Crystal	Space group	System	Method	Remark	Result
Al (aluminum)	Fm3̄m, #225	randomly distributed substitutional Co on Al sites, 2.9 per 100 host sites, ferromagnetic initial configuration	DFT (PBEsol)	-	ρ 2.92 g/cm^3; ΔV/V0 vs. the defect-free crystal with equal site count (uncertainty ≥ 0.5 percentage points) -2.0 %
transition state of the gas-phase silylation Pt(CH3)2(cod) + SiHCl3 → Pt(SiCl3)(CH3)(cod) + CH4	-	singlet path, step 1 of 2; cod: 1,5-cyclooctadiene	ωB97X-D3(BJ)	-	r_H–C (bond formed during the reaction) 2.75 Å; H-C Mayer bond order (bond formed by the reaction) 0.00
β-Si3N4(0001) with 6.0 NH2 and 6.0 NH per nm²	-	reaction Al-N-H* + Si2Cl6 → Al-N-Si(SiCl3)Cl2* + HCl (next cycle's ligand exchange; following N-H* + AlMe3 → N-AlMe2* + CH4 and then N-AlMe2* + NH3 → N-AlMe(NH2)* + CH4 and then N-AlMe(NH2)* + NH3 → N-Al(NH2)2* + CH4; the grafted Al is bonded to one N and two NH2 of the surface; SiCl3 = trichlorosilyl), 1.50 nm² cell	transition-state theory on rev-vdW-DF2//r2SCAN+rVV10	r2SCAN+rVV10 missed its lab check on barriers; a higher saddle may lie on the way	log10 of the pseudo-first-order rate constant (s⁻¹) for reaction of a free site with the gas at 1 Torr and 300 °C 1.5; log10 of the pseudo-first-order rate constant (s⁻¹) for reaction of a free site with the gas at 1 Torr and 400 °C 1.3; base-10 logarithm of the forward reaction rate constant (s⁻¹) from the adsorbed complex at 100 °C -4.5; base-10 logarithm of the forward reaction rate constant (s⁻¹) from the adsorbed complex at 200 °C -0.6; base-10 logarithm of the forward reaction rate constant (s⁻¹) from the adsorbed complex at 300 °C 1.9; base-10 logarithm of the forward reaction rate constant (s⁻¹) from the adsorbed complex at 400 °C 3.7
atomic N adsorbed on hydroxylated monoclinic ZrO2(-111), with 2.3 terminal OH, 2.3 bridging OH and 2.3 H2O per nm²	-	0.75 adsorbates per nm²	r2SCAN+rVV10	not checked against measurements; at best metastable, as a reacted form is lower in r2SCAN+rVV10; a bond of the surface opens	adsorption energy (negative if bound) -1.52 eV; adsorption energy relative to ½ N₂ 3.28 eV
h-BN	P63/mmc	Si on B's site next to a vacancy of N, at the measured lattice, charge +1, spin 1/2, about C2 symmetry, nucleus: N with 3 B at 1.41 to 1.45 Å, 1.41 Å from the atom with the most spin, mean of 2 alike	hybrid DFT (HSE06)	-	principal component of A(¹⁴N) with the smallest absolute value 10.5 MHz; principal component of A(¹⁴N) with the second-largest magnitude 11.7 MHz; largest-magnitude principal component of the nitrogen-14 hyperfine interaction 18.4 MHz; core-polarization contribution to the ¹⁴N isotropic hyperfine coupling constant -1.34 MHz
interstitial H in amorphous In-Ga-Zn oxide (In:Ga:Zn = 4:1:1)	-	174-atom sample no. 3, Fermi level at the conduction band minimum, against ½H2	hybrid DFT (HSE06)	a learned potential made the glass; not checked against measurements	site-minimum formation energy, charge +1 -1.30 eV
Si-terminated ZrSi₂(021) with subsurface interstitial H	-	axes c < a < b, the most weakly bound atom of an adsorbed layer of 9.8 H atoms/nm² (6 per cell), with the others left on the surface, most stable site up to 2.58 Å deep	rev-vdW-DF2	-	largest atomic displacement in the host lattice caused by all the cell's hydrogen atoms together 0.26 Å; host deformation energy E_def (per cell, all H atoms combined) 0.59 eV
the reactant complex of the gas-phase abstraction Al(C2H5)3 + NH2 → Al(CH3CH)(C2H5)2 + NH3	-	doublet	r2SCAN-D4//ωB97X-D3(BJ)	not checked against measurements	relative enthalpy at 298 K (vs. separated reactants) -177.6 kJ/mol
polar orthorhombic hafnia	Pca2₁, #29	Ti_Hf–F_O complex, charge -1, spin 1, on the O site with 3 Hf at a mean 2.10 Å, about C1 symmetry, nucleus: Ti with 6 O at 2.16 to 2.39 Å and 1 F at 2.20 Å, part of the defect and with the most spin	DD-PBE0 on HSE06 geometries	transition-metal guests' couplings missed their lab check; much of the isotropic part may be the PAW potential's error; the electron may be partly the host's own; the orbital term is left out, and may be large	⁴⁷Ti Fermi contact term a_iso 41.8 MHz
Ni3Si	Pm-3m	Pt migration by the vacancy mechanism, on Ni's site, paired with a vacancy of Ni	DFT (r2SCAN)	not checked against measurements; an upper bound; activation energies built on it missed their lab check	migration barrier in all three dimensions 1.24 eV; peak energy of the highest impurity–vacancy exchange step, measured from the most strongly bound impurity–vacancy pair 1.12 eV
Si–Si bond cleavage in the SiGe cluster model Si(OH)₃-Si(GeH₃)₃ by OH⁻ in aqueous solution	-	with 3 extra explicit water molecules and 1 M etchant, via an associative route	r2SCAN-D4/SMD//B3LYP-D4	this method missed its lab check	Δ‡G at 25 °C (greatest increase from the reactants or any preceding local minimum) 58.6 kJ/mol; log10 of the per-bond transition state theory rate in s⁻¹ at 25 °C in 1 M etchant 2.5
the reaction CH2CHCH* + O* → CH2CCH* + OH* on Rh(100)	-	-	harmonic transition-state theory on r2SCAN+rVV10//rev-vdW-DF2	the same calculation in rev-vdW-DF2 missed its lab check on barriers	log10 of the site-normalized forward rate constant in s⁻¹ at unit coverages, 200 °C -0.5; log10 of the site-normalized forward rate constant in s⁻¹ at unit coverages, 300 °C 1.8; log10 of the site-normalized forward rate constant in s⁻¹ at unit coverages, 400 °C 3.4; log10(k_rev/s⁻¹) at 300 °C, per site at unit coverages -0.9